Computed values

[PBEsol ΔSCF on r²SCAN+rVV10 geometries] hydroxylated (-111) surface of monoclinic HfO2 with 2.3 terminal and 2.3 bridging OH groups per nm², surface Hf atom (bonded to 6 O, and to F of the adsorbate; 1.5 Å below the adsorbate-free surface's top heavy atom) beside reacted SiMe3F (split into C3H9Si (on O) and F (on Hf)), areal coverage of 0.76 per square nanometer (remark: its lab check passed, but had no case like this; its calibration, in a metal, may not carry over; other products may be lower; less sure for a transition metal in a compound): Hf 4f7/2 BE (vs. E_vac of the adsorbate-free surface, one-point calibration to experiment) = 21.09 eV
[RPBE ΔSCF on r²SCAN+rVV10 geometries] bare Al(111) surface, Hf atom (bonded to 4 N, and to 2 Al of the surface) of intact adsorbed Hf(NEtMe)4, areal coverage of 0.69 per square nanometer (remark: its lab check passed, but had no case like this; its calibration, in a metal, may not carry over; less sure for a transition metal in a compound): BE(Hf 4f7/2) relative to the Fermi edge with single-line experimental calibration = 15.79 eV
[r²SCAN ΔSCF on r²SCAN+rVV10 geometries] hydroxylated m-ZrO2(-111) at a bridging OH coverage of 4.5 nm⁻², Hf atom (bonded to 4 N, and to 2 O of the surface) of intact adsorbed Hf(NMe2)4, areal coverage of 0.75 per square nanometer (remark: its lab check passed, but had no case like this; its calibration, in a metal, may not carry over; a bond of the surface opens; less sure for a transition metal in a compound): Hf 4f7/2 BE (vs. E_vac of the adsorbate-free surface, one-point calibration to experiment) = 20.46 eV
[PBEsol ΔSCF on r²SCAN+rVV10 geometries] β-Si3N4 (0001) surface holding 6.0 F atoms and 6.0 NH species per nm², Hf atom (in C11H13Hf; bonded to 11 C, and to F of the surface) of reacted HfCp2Me2 (split into C11H13FHf (with F from the slab, with no bond to the surface) and CH3 (on Si)), areal coverage of 0.67 per square nanometer (remark: its lab check passed, but had no case like this; its calibration, in a metal, may not carry over; other products may be lower; less sure for a transition metal in a compound): Hf 4f7/2 BE (vs. E_vac of the adsorbate-free surface, one-point calibration to experiment) = 21.21 eV
[RPBE ΔSCF on r²SCAN+rVV10 geometries] TiN(111), with a full layer of O in the places of the next N, and H on one O in three, Hf atom (in C8H27HfN4; bonded to 4 N, and to O of the surface) of reacted Hf(NMe2)4 (turned into C8H27HfN4 (with H3 from the slab, on O)), coverage 0.62 per nm² (remark: its lab check passed, but had no case like this; an idealized termination; its calibration, in a metal, may not carry over; other products may be lower; less sure for a transition metal in a compound): BE(Hf 4f7/2) relative to the Fermi edge with single-line experimental calibration = 16.86 eV
[r²SCAN ΔSCF on r²SCAN+rVV10 geometries] (10-10) surface of GaN with one NH2 group bound to each outermost gallium atom and one hydrogen atom to each outermost nitrogen atom, Hf atom (in C6H18HfN3; bonded to 3 N, and to 2 N of the surface) of the adsorbed product of the step N-H* + Hf(NMe2)4 → N-Hf(NMe2)3* + HNMe2, areal coverage of 1.01 per square nanometer (remark: its lab check passed, but had no case like this; its calibration, in a metal, may not carry over; the product may have lower forms; less sure for a transition metal in a compound): Hf 4f7/2 BE (vs. E_vac of the adsorbate-free surface, one-point calibration to experiment) = 19.04 eV
[r²SCAN ΔSCF on r²SCAN+rVV10 geometries] amorphous Al2O3 with 7.2 OH per nm², Hf atom (bonded to 4 O, and to 2 O of the surface) of intact adsorbed Hf(OtBu)4, coverage 0.45 per nm² (remark: its lab check passed, but had no case like this; one small patch, and a learned potential made the glass; the surface is metastable, as it has a lower form; partly dissociated, with a bond stretched by over 18%; its calibration, in a metal, may not carry over; a bond of the surface opens; less sure for a transition metal in a compound): Hf 4f7/2 BE (vs. E_vac of the adsorbate-free surface, one-point calibration to experiment) = 21.54 eV
[HSE06 ΔSCF on r²SCAN+rVV10 geometries] Ge(111), with one H on each top Ge atom, Hf atom (in C6H18HfN3; bonded to 3 N, and to Ge of the surface) of the adsorbed product of the step Ge-H* + Hf(NMe2)4 → Ge-Hf(NMe2)3* + HNMe2, coverage 0.80 per nm² (remark: its lab check passed, but had no case like this; its calibration, in a metal, may not carry over; the product may have lower forms; less sure, as electrons probably drifted into a level that the hole pulls down; less sure for a transition metal in a compound): Hf 4f7/2 BE (vs. E_vac of the adsorbate-free surface, one-point calibration to experiment) = 20.14 eV